Computed values

Compound; Space group; Functional; Result
WMoTeSe3; P3m1, no. 156; HSE; "theoretical direct gap Eg^dir 0.89 eV; theoretical Eg^SOC 0.59 eV; theoretical SOC-corrected minimum direct gap 0.59 eV"
K2CuP4O12; Cc, no. 9; HSE; theoretical direct gap Eg^dir 4.67 eV
AgSnVO5; C2/c, no. 15; HSE; "theoretical direct gap Eg^dir 2.91 eV; theoretical Eg^SOC 2.77 eV; theoretical SOC-corrected minimum direct gap 2.85 eV"
Ca5P3H; P63/mcm, no. 193; HSE; "theoretical direct gap Eg^dir 1.41 eV; theoretical Eg^SOC 1.33 eV"
PbMgSi2O6; C2/c; HSE; "theoretical direct gap Eg^dir 5.16 eV; theoretical Eg^SOC 4.80 eV; theoretical SOC-corrected minimum direct gap 4.80 eV"
NaV(NH3)O3; P63; HSE; "theoretical direct gap Eg^dir 5.52 eV; theoretical Eg^SOC 5.40 eV"
elpasolite Cs2NaCeBr6; -; HSE; theoretical direct gap Eg^dir 4.80 eV
orthorhombic dicadmium stannate; -; HSE; "theoretical direct gap Eg^dir 2.09 eV; theoretical Eg^SOC 2.05 eV; theoretical SOC-corrected minimum direct gap 2.09 eV"
Cs2Ru(NO)Cl5·2H2O; P21/c, no. 14; HSE; "theoretical direct gap Eg^dir 3.47 eV; theoretical Eg^SOC 3.45 eV"
Li2CrUSe4; P2/m, no. 10; HSE; theoretical direct gap Eg^dir 0.36 eV
KNaF2; R-3m, no. 166; HSE; "theoretical direct gap Eg^dir 8.32 eV; theoretical Eg^SOC 8.31 eV"
TlCaYCl6; P-31c, no. 163; HSE; "theoretical direct gap Eg^dir 5.53 eV; theoretical Eg^SOC 5.06 eV; theoretical SOC-corrected minimum direct gap 5.08 eV"